Simulation summary

In on Al's site near the interface of Al2O3 on As-terminated In0.5Ga0.5As(001), 1.3 Å into the amorphous Al2O3 from interface 1, the upper As-terminated (001) face of In0.5Ga0.5As against Al2O3, at a site bonded to 4 O; r2SCAN meta-GGA (remark: one site in one model; shallow levels aren't counted); charge state stable throughout the band gap of In0.5Ga0.5As: 0.00 e
ordered Hf0.5Zr0.5O2 [Pc], C–La defect pair (CO–LaZr), an ordered alloy, in its lowest form at each charge; HSE06 hybrid DFT (remark: its two charges lie on unlike sites or axes; not checked against measurements); ε(0/+1) − Ev: 3.19 eV; pressure dependence of the (+1/0) level above EV, d(ET − EV)/dP: -8 meV/GPa; shift per unit pressure of the (+1/0) trap depth measured from the conduction band edge, EC − ET: 19 meV/GPa
gaseous SbCl2(OMe), name: dichloro(methoxo)antimony; G0W0@ωB97X-D3(BJ)//ωB97X-D3(BJ); ionisation energy of occupied level 1, counted from the highest, degenerate levels grouped: 10.7 eV
amorphous oxide with a metal composition of In:Ga:Zn = 4:1:1, O atom (neighbours Ga at 1.86 Å (which has 4 O), Zn at 1.96 Å (4 O), In at 2.07 Å (5 O)), defect-free, quenched sample 7, 1 eV broadening, energy scale calibrated to ZnO's measured peak; r2SCAN with half a core hole (remark: such values missed their lab check; a learned potential made the glass); O K-edge XANES onset energy at σ = 0.25 Mb: 531.81 eV; normalized first moment of the O K-edge XAS spectrum over 528–548 eV: 538.96 eV; O K-edge XAS peak position (1st of 2 peaks): 537.6 eV; O K-edge absorption peak energy (2nd of 2 peaks): 544.5 eV
3C-silicon carbide [F-43m], vanadium at the Si position, 3C polytype, charge -1, spin 1, about Td symmetry, nucleus: Si with 4 C at 1.89 Å, 5.34 Å from the atom with the most spin, mean of 12 alike; r2SCAN on HSE06 geometries; spin-up minus spin-down electron count in the atom's Voronoi cell: 0.001 electrons
Ta4N5 [I4/m], Y at the Ta position (YTa); optB86b-vdW on r2SCAN geometries (remark: not checked against measurements); solution energy of Y relative to bulk Y and bulk Ta: -0.29 eV
interstitial H near the interface of nitrided SiO2 on Si(110), 9.4 Å into the Si from interface 1, bonded to 2 Si at charge +1, bonded to 1 Si at charge -1; HSE06 hybrid DFT (remark: one site in one model; its depth differs with its charge); net spin magnetic moment in charge state -1: 0.00 μB; closest-neighbor bond length of the H atom, to Si, charge state -1: 1.702 Å; IAO atomic charge of H for the defect in charge state -1: -0.24 e
CuCl (110) surface, reaction Cu* + NH3(g) → Cu(NH3)* at a top Cu atom (originally bonded to 3 Cl), 1.60 nm² cell; RPBE//r2SCAN+rVV10 (remark: not checked against measurements; the whole slab distorted, so it may not be the real surface); energy of reaction for ligand uptake: -0.49 eV
intermediate of the gas-phase ligand exchange Pt(CH3)2(cod) + SiH2Cl2 → PtH(CH3)(cod) + SiHCl2CH3, singlet, whose only reacting bonds are the old Pt-C and the new Pt-H; cod: 1,5-cyclooctadiene; ωB97X-D3(BJ); r(Pt–C) of the scissile bond: 2.17 Å; Mayer bond order of the Pt–C bond broken in the reaction: 0.80; r(Si–H) of the scissile bond: 2.69 Å; Mayer bond order of the Si–H bond broken in the reaction: 0.06; separation of the platinum and hydrogen atoms between which the reaction forms a bond: 1.61 Å; MBO of the Pt–H bond that forms in the reaction: 0.73
rhombohedral Sb2Te3 [R-3m], Cd on Sb's site; DD-RSH-CAM + a hydrogenic model with r2SCAN's band mass (remark: an unsure finite-size correction; spin-orbit coupling matters here, and is left out; this method missed its lab check); ε(−1/0) − Ev: 0.00 eV; Ec − ε(−1/0): 0.28 eV
bare (110) surface of NiAl, ordered monolayer of the phosphonic acid C8H19O3P (R-PO(OH)2 → RPO3* + H2, R = octyl); r2SCAN+rVV10 on rev-vdW-DF2 geometries (remark: this kind of calculation missed its lab check; at one density or more, the molecules pull a cation off the surface, and may etch it); packing density with the lower energy per molecule (3.46 vs. 4.33): 3.46 molecules/nm²
the aqueous cleavage of the Si-O bond of Si(OH)2F-OSiH3 (a cluster model of SiO2) by HF, 1 further explicit water, etchant at 1 mol/L, associative path; r2SCAN-D4/SMD//B3LYP-D4 (remark: this method missed its lab check); complexation free energy at 25 °C (reactant complex minus separated reactants): 14.1 kJ/mol; ΔG‡(TS1) relative to separated reactants (Si–F formation + 2 H transfers, 25 °C): 47.4 kJ/mol; ΔG of the first intermediate (adduct) vs. separated reactants at 25 °C: 13.1 kJ/mol; ΔG(TS2, 2 H transfers) vs. separated reactants at 25 °C: 47.6 kJ/mol; relative Gibbs energy of the adduct INT2 (25 °C, separated reactants as zero): 30.9 kJ/mol; ΔGPC relative to isolated reactants (T = 25 °C): 4.1 kJ/mol
copper [Fm-3m], random substitution of copper by argon, 2.9 per 100 lattice sites; DFT (PBEsol) (remark: the lattice partly rebuilt itself on relaxing; a cell changed shape, which a film might not allow); N(EF): 0.30 states/(eV atom)
reaction S(O)2(OH)(OOH) + SiH(OH)(SiH3)2 → H2SO4 + SiH(OH)(SiH3)(OSiH3) in aqueous solution, undissociated molecules at 1 mol/L in pure water, no explicit solvent; DLPNO-CCSD(T)/CBS//B3LYP-D4 plus ωB97M-V/SMD solvation (remark: checked against only a few measurements); ΔG at 25 °C: -556.3 kJ/mol
amorphous oxide with a metal composition of In:Ga:Zn = 2:1:1, O atom (neighbours Ga at 1.85 Å (which has 4 O), Ga at 1.95 Å (4 O), In at 2.19 Å (6 O), Zn at 2.29 Å (4 O)), defect-free, quenched sample 8, 1 eV broadening, energy scale calibrated to ZnO's measured peak; LAK with a full core hole on r2SCAN geometries (remark: not checked against measurements; a learned potential made the glass); σ_peak (O K-edge absorption, 1st of 2 peaks): 1.35 Mb; oxygen K-edge photoabsorption cross section at peak 2 of 2: 0.76 Mb
zinc-blende gallium(III) arsenide, vanadium at the Ga position, charge 0, spin 1, about Td symmetry, nucleus: Ga with 4 As at 2.45 to 2.46 Å, 4.02 Å from the atom with the most spin, mean of 12 alike; r2SCAN on HSE06 geometries (remark: the isotropic part lacks core polarization; in a test radical the isotropic part was over 25% off the all-electron value); gallium-69 contact hyperfine constant: 33.1 MHz; Ga-69 dipolar hyperfine constant A_dip (A∥ = A_iso + 2A_dip): 1.06 MHz
pristine Ir(111), ordered monolayer of the alkyne C6H10 (R-C≡CH → RCC* + ½ H2, R = butyl), 5.24 molecules per nm², 1 per cell; rev-vdW-DF2 (remark: this kind of calculation missed its lab check; such tilts were far too large); tail tilt angle θ from the surface normal: 12 deg
AlTiN2 [I4_1/amd], V_Al–B complex, B next to 3 N, one Ti atom moved from its own site to a site of Al; PBEsol on rescaled r2SCAN geometries (remark: not checked against measurements; the lone vacancy reconstructs, with one Ti atom moved from its own site to a site of Al); binding energy of interstitial boron to the vacancy excluding ZPE (positive for attraction): 4.16 eV; trapping energy of interstitial boron at the vacancy (positive if trapping is favourable, including r2SCAN zero-point energy): 4.18 eV
fluorine-terminated silicon (110) with one Si-F bond per top-layer atom, etch step (*Si)(*SiF)2SiF + HCl(g) → (*Si)(*SiF)SiClF + *SiHF (HCl breaking the Si-Si chain bond), 1.25 nm² cell; RPBE//r2SCAN+rVV10 (remark: r2SCAN+rVV10 missed its lab check on barriers); barrier height ΔE‡ above the adsorbed pre-reaction complex: 1.98 eV; ΔETS vs. isolated reactants: 2.12 eV; back-reaction barrier: 1.15 eV; overall energy barrier (largest rise from any state to a later one): 2.12 eV
amorphous oxide with a metal composition of In:Ga:Zn = 3:1:2, O atom (bonded to 2 In and 2 Zn; 2.70 Å from the defect) at interstitial H (charge -1; as H on metal; nearest metals In at 1.8 Å, Zn at 2.0 Å, Ga at 2.7 Å, In at 2.8 Å and Zn at 2.9 Å); LAK on r2SCAN geometries (remark: such values missed their lab check; a learned potential made the glass; usually not the lowest form at this charge; includes a lasting rearrangement of the glass); C_Q (e²qQ/h) of ¹⁷O: 2.27 MHz
indium gallium oxide (amorphous, 1 In per 1 Ga), O atom (bonded to 1 In and 2 Ga at 1.79 to 2.16 Å), defect-free, quenched sample 8; r2SCAN meta-GGA (remark: such values missed their lab check; a learned potential made the glass); C_Q (e²qQ/h) of ¹⁷O: 5.82 MHz; quadrupolar asymmetry parameter ηQ: 0.37
indium gallium oxide (amorphous, 2 In per 1 Ga), O atom (bonded to 2 In and 1 Ga; 2.67 Å from the defect) at an O vacancy (charge 0; the missing O was bonded to 2 In and 2 Ga; nearest metals Ga at 1.6 Å, Ga at 1.7 Å, In at 2.6 Å, In at 2.8 Å and Ga at 3.4 Å); LAK on r2SCAN geometries (remark: such values missed their lab check; a learned potential made the glass; includes a lasting rearrangement of the glass); C_Q (e²qQ/h) of ¹⁷O: 4.68 MHz
reaction Ti(N(CH3)2)2Cl2* → Ti(CH3NCH2)(N(CH3)2)Cl2* + H* on Al-terminated γ-TiAl(110) precovered with 7.3 Cl per nm², 1.37 nm² cell; rev-vdW-DF2 (remark: this method missed its lab check on clean surfaces' barriers; the layer has a lower arrangement that the search missed; the barrier may be too high, as the path starts above the reactants' lowest state; the surface itself rearranges; counts from the reactant's rearranged layer; the top may be too high, as its layer is in a higher form than the reactant's; the search may have missed a lower arrangement of the layer; may include a further rebuilding of the surface; the layer is metastable; the barrier may be too low, as DFT didn't follow the whole path; it binds differently on the clean surface); transition-state destabilisation relative to the clean surface, both energies referenced to the gas (positive = less stable): 1.03 eV
ordered Ga0.125Al0.875N [Cm], Re at the Al position (ReAl), an ordered alloy, on the 4b site with 4 N neighbours at a mean 1.89 Å, with the pure elements as reservoirs; r2SCAN with HSE06 band edges (remark: not checked against measurements); energy of defect formation with the Fermi level at the gap centre: 6.59 eV; equilibrium charge state for a mid-gap Fermi level: 1 e
AlAs [F-43m], recoiling As atom, bonded to 4 Al, 144-atom cell at 0 K, kicked along [0.17 -1 0.01], 48° from pointing at a bonded neighbour, on a line that passes 1.6 Å from the Al atom 4.4 Å ahead; r2SCAN molecular dynamics (remark: not checked against measurements; from the kinematics of one head-on collision with a free atom); minimum incident Xe ion energy to transfer the threshold displacement energy (any surviving defect): 17.7 eV; E_min of electrons to transfer Ed (any surviving defect): 402 keV
amorphous In-Ga-Zn oxide (In:Ga:Zn = 4:2:3), O atom (bonded to 1 In, 2 Ga and 1 Zn; 2.70 Å from the defect) at an O vacancy with one H 2.2 Å away (charge -1; as H on metal; the missing O was bonded to 1 In, 1 Ga and 2 Zn; the metals nearest to the vacant site are Zn at 1.4 Å, Ga at 1.5 Å, Zn at 2.0 Å, In at 2.4 Å and Zn at 3.4 Å); r2SCAN meta-GGA (remark: not checked against measurements; a learned potential made the glass; it may ionize in a larger cell; metals trap two of the electrons, and in HSE06 such forms are almost never as stable as charge +1; without the cell's charged background, about 0.2 eV higher per unit of positive charge; with the core hole its sign may differ); initial-state oxygen 1s core-electron binding energy minus its mean value in the film without defects: -0.21 eV; initial-state contribution to the O 1s binding energy shift, referenced to the same atom with no defect present: -0.22 eV
pristine Co(0001), Co atom (bonded to 7 C, and to 2 Co of the surface) of intact adsorbed CoCp(CO)2, coverage 1.19 per nm²; r2SCAN on r2SCAN+rVV10 geometries; atoms-in-molecules (AIM) charge on Co in the ground state: 0.54 e; Bader charge of Co with the core hole (hole charge included): 0.41 e; ground-state spin moment on the cobalt atom: 0.27 μB; Co local magnetic moment (spin part, with core hole): 0.16 μB; core-hole-induced increase in the adsorbate's Bader electron count (overestimates CT): 0.98
gaseous Os(OH)2, name: dihydroxoosmium; G0W0@ωB97X-D3(BJ)//ωB97X-D3(BJ) (remark: not checked against measurements; a ground state's spin is unsure); ionisation energy of occupied level 13, counted from the highest, degenerate levels grouped: 18.8 eV; ionisation energy of occupied level 14, counted from the highest, degenerate levels grouped: 31.0 eV; ionisation energy of occupied level 15, counted from the highest, degenerate levels grouped: 31.5 eV
pristine (10-10) facet of β-phase Si3N4, surface N atom (bonded to 3 Si; 2.0 Å below the adsorbate-free surface's top heavy atom; one of 3 alike) beside intact adsorbed EtOH, coverage 0.76 per nm²; r2SCAN+rVV10 (remark: a bond of the surface opens); minimum bond distance r_min(N–Si): 1.75 Å; N-Si bond length (max): 1.77 Å
a-InGaZnO4 (low density, 5.53 g/cc), O atom (neighbours Ga at 1.89 Å (which has 5 O), Zn at 2.02 Å (4 O), In at 2.04 Å (5 O)), defect-free, quenched sample 7, 1 eV broadening, energy scale calibrated to ZnO's measured peak; LAK with a full core hole on r2SCAN geometries (remark: such values missed their lab check; a learned potential made the glass); O K-edge XANES onset energy at σ = 0.25 Mb: 531.67 eV; normalized first moment of the O K-edge XAS spectrum over 528–548 eV: 538.45 eV; O K-edge XAS peak position (1st of 3 peaks): 533.5 eV; O K-edge absorption peak energy (2nd of 3 peaks): 536.9 eV; energy of the 3rd of 3 absorption maxima at the oxygen K edge: 539.5 eV
MgO(111) with a bridging OH density of 13.1 nm⁻², band of the O-H stretch of hydrogen-bonded OH bonded to three Mg (3 modes per cell) at the reacting site after the step O-H* + HfCl4 → O-HfCl3* + HCl, 0.9 nm² cell; DFT (PBEsol) (remark: not checked against measurements; the product may have lower forms); per-cell infrared absorption intensity for light polarized normal to the surface: 300 km/mol
Be-doped 4H-SiC (P6₃mc, 3.0×10²¹ cm⁻³, 6.25% of C sites substituted), periodic array of neutral dopants, site beside 4 Si (quasi-cubic), at the undoped r2SCAN lattice, site symmetry 3m, no spin-orbit coupling; LAK on r2SCAN geometries (remark: not checked against measurements; another form is close in energy, and other methods may prefer it); magnetic moment per impurity atom: 0.27 μB; magnetic moment of the beryllium atom: 0.07 μB; magnetic moment on the atoms neighboring Be: 0.06 μB